Relaxed structures from a DFT study of As on Ga's site near the interface of Al2O3 on cation-terminated In0.5Ga0.5As(001)

They can include metastable forms and reference structures, such as a clean host or a free molecule. Learned potentials proposed many of the starting structures, and made any amorphous part.

A periodic cell (Al58As49Ga27H2In28O98, charge -2), relaxed in HSE06:
262
Lattice="11.849 0 0 0 11.7451 0 0.4268 0.5867 31.418" pbc="T T T"
In 6.503 5.665 0.037
In 0.507 0.091 0.12
Ga 9.076 3.139 0.066
O 7.916 10.632 0.112
Ga 2.688 3.32 0.241
In 11.421 6.631 0.275
In 6.157 0.06 0.466
Ga 8.99 9.299 0.843
Ga 2.947 9.168 0.858
As 4.398 4.742 1.517
As 10.273 4.699 1.614
As 7.654 1.822 1.653
As 7.524 7.52 1.715
As 1.709 1.688 1.829
As 1.562 7.476 1.815
As 10.576 10.774 1.905
As 4.454 10.632 2.013
In 0.052 3.216 3.127
In 5.928 3.264 3.091
Ga 9.034 0.382 3.237
Ga 3.114 6.09 3.201
Ga 8.903 6.108 3.163
In 6.034 8.994 3.329
In 0.124 9.113 3.348
Ga 3.029 0.356 3.409
As 1.694 4.635 4.626
As 7.519 4.715 4.599
As 10.328 7.533 4.623
As 4.483 1.794 4.735
As 10.347 1.834 4.713
As 4.36 7.601 4.732
As 7.683 10.547 4.65
As 1.712 10.564 4.809
Ga 8.933 3.332 6.057
In 0.125 6.142 6.125
Ga 9.099 9.072 6.136
In 11.804 0.182 6.229
In 6.119 0.297 6.177
Ga 3.027 3.207 6.171
In 5.987 6.132 6.185
Ga 3.071 9.101 6.254
As 7.595 1.969 7.529
As 1.635 1.707 7.601
As 4.336 4.714 7.635
As 10.336 4.697 7.592
As 7.621 7.617 7.588
As 1.643 7.637 7.653
As 4.494 10.572 7.667
As 10.12 10.614 7.708
In 11.803 9.138 8.998
Ga 3.035 0.28 9.089
In 11.859 3.152 9.073
In 5.98 3.263 9.064
Ga 2.975 6.142 9.102
Ga 8.973 6.154 9.085
In 6.039 9.025 9.14
As 8.389 0.633 9.624
As 4.419 1.75 10.534
As 1.626 4.633 10.549
As 1.622 10.53 10.508
As 7.607 4.702 10.568
As 10.403 7.533 10.579
As 4.378 7.561 10.571
As 10.285 1.803 10.714
As 7.606 10.167 10.852
In 6.301 0.429 11.813
Ga 3.019 3.189 11.975
Ga 3.032 9.098 11.974
Ga 9.009 3.341 12.115
In 11.99 6.123 12.086
In 6.033 6.156 12.069
In 11.9 11.949 12.054
Ga 9.008 8.782 12.172
As 4.475 10.634 13.242
As 1.628 1.785 13.473
As 7.667 1.846 13.54
As 4.405 4.634 13.473
As 1.691 7.66 13.549
As 10.303 10.431 13.515
As 10.392 4.716 13.638
As 7.632 7.468 13.721
Ga 3.077 11.977 14.703
In 5.965 9.193 14.799
Ga 3.071 6.123 14.918
Ga 9.002 12.019 14.896
In 5.95 3.177 15.004
In 11.948 3.205 15.092
In 11.824 8.984 15.071
Ga 9.009 6.015 15.19
As 1.615 10.699 16.221
As 4.481 1.456 16.329
As 4.521 7.598 16.341
As 7.455 10.741 16.303
As 10.377 1.586 16.499
As 1.786 4.702 16.483
As 7.604 4.492 16.592
As 10.4 7.444 16.724
Ga 2.909 9.05 17.406
Ga 8.762 9.105 17.506
Ga 3.081 2.909 17.631
In 6.403 6.462 17.779
In 0.429 0.503 17.999
Ga 8.867 2.806 18.01
In 6.093 0.394 18.24
O 1.556 7.987 18.176
In 0.502 6.185 18.272
O 7.389 8.154 18.406
O 1.635 2.126 18.601
O 7.847 1.476 18.939
O 4.347 3.333 18.959
H 9.658 3.664 19.043
O 2.84 10.016 19.099
O 8.767 10.156 19.135
O 3.394 6.019 19.527
O 4.373 0.701 19.611
Al 1.385 8.981 19.594
O 5.743 10.24 19.69
O 0.74 4.635 19.765
Al 4.604 4.841 19.792
O 6.083 5.843 19.789
Al 7.235 9.298 19.757
O 11.542 9.349 19.856
O 11.67 11.772 19.936
Al 1.181 2.971 20.072
Al 10.219 10.639 20.121
Al 4.069 10.79 20.141
O 11.827 6.976 20.49
Al 4.408 2.253 20.57
Al 8.041 1.478 20.746
O 11.506 2.506 20.838
O 6.307 2.216 20.909
Al 3.128 6.818 21.001
O 2.305 8.329 20.96
O 9.607 0.496 21.114
O 2.629 2.943 21.096
Al 0.49 5.524 21.245
O 7.229 8.214 21.201
Al 11.049 8.351 21.345
O 4.788 4.032 21.382
Al 6.229 6.718 21.352
O 9.633 9.547 21.419
O 8.602 3.1 21.504
Al 11.464 0.835 21.602
O 3.224 10.637 21.805
Al 10.331 3.286 21.947
Al 6.745 3.696 21.908
O 7.384 11.942 21.927
O 2.154 5.669 21.999
O 4.584 6.936 21.987
O 4.341 1.215 22.177
O 10.99 4.915 22.231
O 1.279 0.934 22.387
Al 3.105 4.091 22.433
O 6.967 5.447 22.354
O 9.93 7.399 22.474
Al 8.531 8.558 22.49
O 0.379 9.054 22.534
Al 2.194 9.264 22.469
Al 6.023 1.106 22.602
Al 9.026 11.495 22.793
Al 2.908 12.129 22.812
O 10.911 11.446 23.009
O 11.041 2.353 23.277
O 6.565 2.705 23.356
Al 10.314 6.035 23.486
O 1.641 3.754 23.608
O 2.919 8.112 23.629
O 4.188 4.767 23.696
O 8.585 9.969 23.658
Al 1.058 2.073 23.782
Al 3.837 6.571 23.795
O 7.638 7.695 23.833
Al 11.844 10.233 23.812
O 8.892 1.156 23.946
Al 7.315 5.995 24.038
O 1.823 10.335 24.07
O 8.985 5.188 24.247
O 6.216 0.469 24.372
O 2.829 1.293 24.358
O 11.78 6.365 24.442
Al 7.387 1.773 24.577
Al 1.213 5.115 24.72
O 5.303 6.826 24.732
Al 10.34 1.702 24.917
Al 2.428 8.981 25.089
Al 8.205 8.952 25.088
O 12.121 1.465 25.234
Al 5.064 4.679 25.241
O 6.824 4.805 25.243
O 2.653 5.954 25.24
O 11.055 9.57 25.233
O 6.383 9.562 25.387
O 9.505 7.583 25.554
Al 8.561 4.158 25.726
Al 11.426 7.778 25.704
O 10.267 3.379 25.811
Al 3.729 1.482 25.879
Al 5.424 8.176 25.888
Al 6.122 11.245 25.859
O 7.877 2.528 26.025
O 4.646 3.053 25.961
O 1.27 8.322 26.208
O 3.752 8.768 26.207
O 9.781 0.519 26.287
O 1.062 4.317 26.303
O 4.619 11.833 26.534
O 8.621 9.722 26.673
Al 10.315 10.525 26.687
Al 0.779 1.058 26.832
O 4.542 5.383 26.893
Al 2.64 5.12 27.01
O 2.429 1.498 27.116
Al 11.459 3.671 27.101
O 11.159 6.577 27.054
Al 9.396 6.675 27.059
O 6.59 7.49 27.075
O 12.133 11.187 27.056
O 6.99 12.07 27.21
O 8.715 5.082 27.256
Al 8.488 1.325 27.382
Al 2.629 8.105 27.589
Al 4.864 3.687 27.731
O 11.585 2.068 27.868
O 1.94 6.466 27.972
Al 7.652 8.872 28.02
Al 5.607 6.361 28.124
O 3.118 3.825 28.195
O 10.851 9.469 28.19
O 4.185 7.577 28.399
O 6.073 9.722 28.414
Al 5.452 12.135 28.355
O 4.932 2.115 28.459
O 8.667 2.713 28.511
O 6.243 4.656 28.477
Al 12.132 6.216 28.451
O 8.881 7.502 28.459
Al 0.41 10.402 28.597
Al 7.977 4.27 28.727
O 11.781 4.502 28.686
O 2.004 9.535 28.674
Al 3.105 1.966 28.758
O 9.294 12.12 28.842
O 3.747 11.914 29.131
Al 10.701 1.342 29.26
Al 10.011 8.506 29.447
Al 5.219 8.584 29.414
O 8.471 9.561 29.476
O 6.199 7.136 29.739
O 11.464 7.213 29.669
O 11.834 11.731 29.73
Al 3.06 10.49 29.759
Al 8.117 11.213 29.781
O 6.545 12.044 29.829
O 1.728 2.121 29.896
Al 0.659 3.532 30.026
O 8.305 4.787 30.433
O 10.905 2.667 30.536
O 4.21 9.393 30.569
H 4.133 3.24 30.667
O 1.52 4.646 31.048
O 10.46 8.827 31.162
O 2.183 10.785 31.243

A periodic cell (Al116As97Ga55H4In56O196, charge +2), relaxed in HSE06:
524
Lattice="11.849 11.7451 0 -11.849 11.7451 0 0.4268 0.5867 31.418" pbc="T T T"
In -5.33 5.619 0.01
In -11.361 11.853 0.05
In 0.49 11.855 0.038
In -5.328 17.368 0.016
Ga -2.756 3.129 0.086
O -3.994 10.572 0.116
O 7.842 10.557 0.124
Ga -2.75 14.877 0.08
Ga 2.661 3.305 0.227
Ga 2.666 15.049 0.218
In -0.418 6.598 0.265
In -0.418 18.35 0.263
In -5.71 11.793 0.445
In 6.135 11.792 0.453
Ga -8.926 9.168 0.833
Ga 2.921 9.166 0.835
Ga -2.885 9.262 0.815
Ga 8.962 9.257 0.826
As 4.399 4.74 1.524
As 4.4 16.482 1.513
As -1.582 4.714 1.664
As -4.304 7.446 1.743
As -4.197 13.543 1.651
As 7.654 13.537 1.654
As -1.584 16.459 1.657
As 1.555 7.466 1.825
As -10.15 13.403 1.827
As 1.697 13.397 1.815
As -4.309 19.183 1.761
As 1.556 19.214 1.818
As -1.299 10.768 1.857
As 10.546 10.769 1.858
As -7.413 10.628 2.006
As 4.429 10.621 2.016
In 0.062 3.212 3.103
In -5.907 15.006 3.063
In 0.079 14.974 3.077
In 5.942 15.006 3.058
Ga 3.119 6.086 3.192
In -5.847 8.941 3.247
Ga -2.817 12.102 3.196
Ga 9.033 12.1 3.217
Ga 3.121 17.829 3.175
Ga -2.951 6.072 3.252
In 6.014 8.958 3.271
In 0.087 9.118 3.288
Ga -2.938 17.81 3.258
In 0.088 20.863 3.285
Ga -8.826 12.088 3.401
Ga 3.016 12.093 3.4
As 1.7 4.627 4.629
As -4.209 10.527 4.603
As 7.648 10.528 4.621
As 1.705 16.375 4.62
As -1.524 1.84 4.703
As -4.313 4.615 4.69
As -7.498 7.596 4.726
As -1.526 7.593 4.691
As 4.354 7.599 4.736
As 4.484 13.546 4.712
As -7.363 13.558 4.729
As -1.515 13.587 4.682
As -4.32 16.351 4.71
As -1.532 19.329 4.675
As -10.163 10.54 4.784
As 1.682 10.529 4.8
In 0.047 0.311 6.145
In -5.864 6.123 6.141
In 0.112 6.116 6.109
Ga -2.941 9.051 6.118
Ga 8.977 9.082 6.138
In -5.835 11.927 6.094
In 6.061 11.992 6.116
In 0.091 12.122 6.126
Ga 3.075 14.979 6.145
In 0.129 17.885 6.086
Ga -2.91 3.217 6.186
Ga 3.044 3.219 6.171
In 5.998 6.146 6.164
Ga -8.825 9.069 6.215
Ga 3.051 9.084 6.241
Ga -2.84 14.998 6.167
As 1.669 1.753 7.626
As -1.503 4.687 7.613
As 4.407 4.684 7.637
As -4.259 7.601 7.62
As 1.659 7.595 7.639
As 7.596 7.63 7.617
As -7.444 10.564 7.636
As -1.506 10.567 7.618
As 4.452 10.565 7.635
As 10.325 10.559 7.613
As -4.262 13.462 7.642
As 1.718 13.501 7.626
As 7.606 13.462 7.643
As 4.41 16.427 7.645
As -1.495 16.464 7.617
As 1.659 19.34 7.647
In 0.114 14.986 9.04
In 0.069 3.209 9.104
Ga -2.866 6.137 9.081
Ga 3.044 6.142 9.12
In -5.876 9.057 9.053
In 0.093 9.059 9.144
In 6.015 9.087 9.118
Ga -8.832 12.029 9.095
As -2.874 12.012 9.108
Ga 3.085 12.028 9.095
Ga 8.977 12.007 9.112
In 6.016 14.95 9.093
Ga -2.865 17.934 9.081
Ga 3.045 17.887 9.094
In 0.053 20.833 9.082
In -5.875 14.983 9.156
As -10.202 10.557 10.548
As 1.693 10.553 10.546
As -4.237 16.466 10.549
As -4.232 4.691 10.553
As 1.652 4.703 10.567
As -1.503 7.584 10.577
As 4.428 7.59 10.574
As 7.614 10.54 10.583
As -4.256 10.552 10.574
As -7.476 13.506 10.572
As -1.485 13.472 10.576
As 4.422 13.5 10.573
As 10.346 13.475 10.582
As 1.656 16.448 10.575
As 4.427 19.335 10.582
As -1.507 19.358 10.582
Ga -2.858 3.234 12.024
Ga 3.009 3.254 12.029
Ga 3.025 9.042 11.999
Ga 8.96 9.057 12.049
In -5.838 12.121 12.05
In 6.055 12.056 12.033
Ga -2.925 15.014 12.044
Ga 3.039 14.981 12.004
Ga 2.998 20.803 11.974
In -5.799 6.143 12.07
In 0.101 6.147 12.105
In 6.038 6.168 12.091
Ga -2.825 9.026 12.066
In 0.124 11.945 12.096
In 11.93 12.011 12.078
In 0.09 17.915 12.083
As -7.439 10.517 13.354
As 4.402 10.527 13.369
As 1.646 1.823 13.497
As -1.489 4.658 13.55
As 4.415 4.674 13.497
As -1.526 10.503 13.524
As 10.318 10.505 13.507
As -4.23 13.565 13.515
As 1.639 13.578 13.479
As 7.625 13.565 13.497
As -1.48 16.396 13.533
As 4.417 16.416 13.489
As -4.206 7.603 13.569
As 1.668 7.654 13.562
As -4.198 19.34 13.586
As 1.667 19.402 13.553
Ga -8.767 12.034 14.769
Ga 3.071 12.03 14.768
In -5.859 9.154 14.902
In 5.989 9.156 14.903
Ga -2.86 12.051 14.929
Ga 8.988 12.052 14.908
Ga 3.057 17.879 14.948
Ga 3.058 6.135 14.963
In -5.89 14.971 15.03
In 5.974 14.957 15.009
In 0.081 3.237 15.11
Ga -2.818 6.081 15.084
In -0.025 9 15.088
In 0.083 14.984 15.109
Ga -2.831 17.822 15.08
In -0.036 20.761 15.066
As -10.245 10.72 16.221
As 1.598 10.723 16.229
As -4.402 10.778 16.32
As 7.45 10.78 16.317
As -7.327 13.23 16.346
As 4.515 13.236 16.334
As 4.508 7.585 16.388
As 4.507 19.326 16.382
As 1.765 4.714 16.502
As -1.472 13.36 16.499
As 10.373 13.357 16.496
As -4.204 16.302 16.537
As 7.641 16.307 16.527
As 1.764 16.464 16.496
As -1.452 7.454 16.69
As -1.449 19.198 16.676
Ga 2.906 9.071 17.424
Ga 2.904 20.814 17.419
Ga -3.085 9.125 17.507
Ga 8.762 9.123 17.501
Ga -8.769 14.663 17.649
Ga 3.081 14.666 17.644
In -5.429 6.461 17.809
In 6.418 6.461 17.811
In 0.421 0.516 18.025
In 0.424 12.258 18.033
Ga -2.977 14.577 18.023
Ga 8.874 14.577 18.019
O 1.534 8.021 18.161
O 1.535 19.762 18.16
In 0.521 6.203 18.33
In 6.099 12.147 18.302
In -5.751 12.152 18.312
In 0.505 17.952 18.322
O -4.466 8.179 18.392
O 7.388 8.174 18.392
O 1.628 2.138 18.592
O 1.627 13.886 18.588
O -3.989 13.247 18.937
O 7.858 13.249 18.933
O 4.351 15.09 18.948
H -2.215 3.739 19.028
O -7.498 15.089 18.952
H -2.205 15.478 19.027
O -9.005 10.029 19.092
O 2.843 10.032 19.095
O -3.077 10.172 19.121
O 8.773 10.169 19.118
O 3.386 6.028 19.521
O 3.392 17.775 19.517
Al 1.381 8.999 19.603
O -7.49 12.46 19.601
O 4.365 12.459 19.598
Al 1.382 20.743 19.6
O -6.089 10.278 19.673
O 5.76 10.273 19.673
O 0.747 4.634 19.772
Al 4.594 4.846 19.803
Al -4.603 9.31 19.767
Al 7.247 9.307 19.765
O 0.747 16.382 19.764
Al 4.597 16.591 19.8
O -5.768 17.587 19.789
O 6.086 17.587 19.788
O -0.312 21.1 19.85
O -0.312 9.355 19.851
O -0.183 11.783 19.942
O 11.666 11.782 19.937
Al 1.179 2.968 20.085
Al -1.632 10.649 20.138
Al 10.216 10.649 20.133
Al 1.18 14.716 20.08
Al -7.782 10.802 20.152
Al 4.071 10.802 20.152
O -0.028 6.967 20.465
O -0.033 18.712 20.461
Al -7.443 14.003 20.59
Al 4.408 14.003 20.586
O -0.355 2.51 20.823
Al -3.804 13.229 20.763
Al 8.044 13.229 20.76
O -0.354 14.257 20.82
O -5.543 13.959 20.904
O 6.307 13.961 20.903
O 2.301 20.073 20.95
Al 3.127 6.819 21.007
O 2.302 8.329 20.952
Al 3.129 18.564 21.002
O 2.632 2.941 21.095
O -2.245 12.24 21.121
O 9.603 12.239 21.118
O 2.632 14.687 21.091
O -4.626 8.217 21.194
O 7.223 8.215 21.193
Al 0.488 5.523 21.256
Al -0.808 8.348 21.34
Al 0.488 17.269 21.25
Al -0.809 20.094 21.338
Al -5.618 6.718 21.361
Al 6.23 6.718 21.362
O -2.23 9.537 21.404
O -7.064 15.774 21.382
O 4.785 15.775 21.38
O -2.231 21.282 21.402
O -3.247 14.849 21.501
O 8.602 14.848 21.502
Al -0.396 12.603 21.638
Al 11.452 12.599 21.633
O -8.626 10.629 21.796
O 3.226 10.629 21.798
Al -1.52 3.292 21.947
O -4.469 11.939 21.929
O 7.38 11.94 21.928
Al -1.519 15.038 21.944
Al -5.104 15.438 21.915
Al 6.747 15.438 21.915
O 2.151 5.669 21.998
O 4.585 6.931 21.986
O 2.152 17.413 21.992
O 4.585 18.677 21.984
O -0.858 4.916 22.238
O -7.507 12.943 22.174
O 4.343 12.944 22.171
O -0.856 16.661 22.235
Al 3.099 4.09 22.443
O -10.568 12.677 22.384
O 1.283 12.677 22.384
Al 3.1 15.836 22.438
O -4.883 17.188 22.353
O 6.966 17.188 22.354
O -1.917 7.395 22.467
Al -3.32 8.554 22.493
O 0.376 9.051 22.523
Al 2.193 9.257 22.471
O -1.917 19.141 22.467
Al -3.32 20.299 22.491
O 0.375 20.794 22.523
Al 2.191 21.001 22.468
Al -5.828 12.841 22.619
Al 6.021 12.842 22.618
Al -2.833 11.498 22.81
Al 9.016 11.497 22.808
Al -8.945 12.114 22.818
Al 2.906 12.115 22.816
O -0.949 11.438 23.018
O 10.9 11.437 23.015
O -0.806 2.319 23.249
O -0.805 14.062 23.244
O -5.287 14.443 23.361
O 6.563 14.443 23.361
Al -1.536 6.039 23.495
Al -1.534 17.784 23.492
O 1.638 3.751 23.609
O 2.919 8.104 23.629
O 1.64 15.497 23.607
O 2.92 19.849 23.627
O 4.19 4.761 23.697
O -3.264 9.964 23.661
O 8.585 9.963 23.66
O 4.19 16.507 23.694
Al 1.071 2.065 23.788
Al 3.841 6.566 23.804
O -4.213 7.691 23.83
O 7.635 7.69 23.829
Al -0.007 10.224 23.811
Al 1.076 13.81 23.788
Al 3.843 18.311 23.801
Al -0.007 21.969 23.809
Al -4.535 5.99 24.04
O -2.971 12.91 23.957
O 8.878 12.907 23.958
Al -4.532 17.734 24.039
O 1.826 10.332 24.06
O 1.826 22.077 24.058
O -2.864 5.182 24.242
O -2.863 16.927 24.24
O -0.061 6.364 24.439
O -5.64 12.212 24.383
O 6.208 12.211 24.383
O -9.021 13.034 24.357
O 2.831 13.035 24.356
O -0.06 18.11 24.438
Al -4.477 13.523 24.601
Al 7.373 13.522 24.601
Al 1.218 5.113 24.727
O 5.309 6.812 24.741
Al 1.22 16.859 24.724
O 5.311 18.557 24.739
Al -1.504 13.432 24.905
Al 10.343 13.432 24.909
Al -3.64 8.944 25.091
Al 8.208 8.943 25.09
Al 2.435 8.98 25.089
Al 2.435 20.725 25.086
O 0.272 1.464 25.234
O -0.79 9.559 25.234
O 0.273 13.212 25.233
Al -6.779 16.418 25.243
Al 5.069 16.417 25.241
O -5.017 16.536 25.242
O 6.831 16.535 25.243
O 2.666 17.689 25.249
O -0.791 21.305 25.233
O 2.665 5.943 25.252
O -5.462 9.553 25.4
O 6.387 9.552 25.401
O -2.341 7.568 25.546
O -2.342 19.312 25.544
Al -3.283 4.146 25.713
Al -0.412 7.774 25.7
Al -3.281 15.892 25.711
Al -0.412 19.52 25.698
O -1.582 3.365 25.786
O -1.581 15.11 25.783
Al -6.421 8.165 25.893
Al 5.427 8.164 25.895
Al -5.738 11.234 25.861
Al 6.112 11.234 25.862
Al -8.127 13.223 25.881
Al 3.724 13.223 25.88
O -7.201 14.79 25.966
O 4.648 14.79 25.965
O -3.982 14.269 26.064
O 7.867 14.268 26.064
O 1.28 8.317 26.206
O 3.759 8.767 26.208
O 1.28 20.062 26.204
O 3.76 20.512 26.206
O 1.062 4.317 26.31
O -2.065 12.252 26.283
O 9.782 12.251 26.287
O 1.064 16.063 26.307
O -7.238 11.829 26.545
O 4.612 11.829 26.546
O -3.22 9.702 26.686
O 8.629 9.702 26.685
Al -1.529 10.51 26.691
Al 10.32 10.509 26.691
Al 0.766 1.06 26.839
Al 0.768 12.806 26.837
O 4.56 5.37 26.909
O 4.56 17.116 26.906
Al 2.647 5.116 27.015
O -0.681 6.577 27.049
Al -2.443 6.656 27.047
Al 2.648 16.862 27.013
O -0.68 18.323 27.048
Al -2.443 18.402 27.047
Al -0.4 3.674 27.088
O -5.249 7.48 27.084
O 6.599 7.479 27.086
O 0.276 11.188 27.056
O -9.428 13.243 27.12
O 2.423 13.244 27.118
Al -0.398 15.42 27.085
O 0.276 22.931 27.056
O -4.872 12.06 27.213
O 6.978 12.059 27.216
O -3.1 5.05 27.254
O -3.098 16.794 27.253
Al -3.358 13.031 27.367
Al 8.49 13.032 27.373
Al 2.631 8.104 27.586
Al 2.631 19.851 27.585
Al -6.972 15.424 27.73
Al 4.878 15.425 27.729
O -0.267 2.081 27.875
O -0.265 13.828 27.873
O 1.952 6.463 27.98
Al -4.182 8.839 28.025
Al 7.666 8.84 28.024
O 1.952 18.209 27.978
Al 5.625 6.339 28.125
Al 5.625 18.085 28.122
O 3.126 3.823 28.207
O -0.993 9.461 28.206
O 3.127 15.569 28.205
O -0.994 21.206 28.208
Al -6.413 12.14 28.346
Al 5.437 12.139 28.349
Al 0.292 6.213 28.439
O 4.196 7.575 28.398
Al 0.293 17.96 28.438
O 4.196 19.322 28.395
O -2.955 7.467 28.46
O -5.74 9.71 28.458
O 6.107 9.708 28.46
O -6.915 13.861 28.476
O 4.934 13.86 28.473
O -3.022 14.421 28.534
O 8.823 14.423 28.535
O -5.557 16.367 28.471
O 6.29 16.369 28.472
O -2.956 19.212 28.46
Al 0.393 10.427 28.607
Al 0.392 22.172 28.608
O -0.074 4.505 28.684
O 1.989 9.54 28.674
Al -8.746 13.715 28.749
Al 3.105 13.715 28.746
Al -3.816 15.97 28.713
Al 8.031 15.971 28.714
O -0.073 16.251 28.681
O 1.988 21.285 28.674
O -2.602 12.065 28.831
O 9.245 12.067 28.841
O -8.111 11.918 29.138
O 3.738 11.918 29.14
Al -1.272 13.164 29.217
Al 10.581 13.16 29.223
Al -1.825 8.477 29.445
Al -6.627 8.569 29.422
Al 5.221 8.567 29.424
Al -1.828 20.223 29.446
O -3.37 9.507 29.507
O 8.478 9.508 29.505
O -0.375 7.191 29.676
Al -8.796 10.485 29.742
Al 3.054 10.484 29.743
O -0.077 11.782 29.712
O -0.375 18.938 29.675
O -0.074 23.526 29.714
O -5.658 7.108 29.755
O 6.189 7.105 29.759
Al -3.778 11.155 29.763
Al 8.068 11.154 29.771
O -5.322 12.045 29.83
O 6.525 12.044 29.835
O 1.746 2.142 29.923
O 1.746 13.886 29.917
Al 0.65 3.537 30.013
Al 0.651 15.283 30.007
O -3.527 4.746 30.443
O -3.528 16.489 30.442
O -0.95 2.685 30.565
O -7.649 9.388 30.572
O 4.199 9.386 30.575
O -0.949 14.431 30.562
H -7.693 15.01 30.691
H 4.158 15.003 30.684
O 1.489 4.642 31.079
O 1.491 16.384 31.077
O -1.389 8.785 31.18
O -9.687 10.785 31.23
O 2.16 10.782 31.229
O -1.398 20.525 31.183
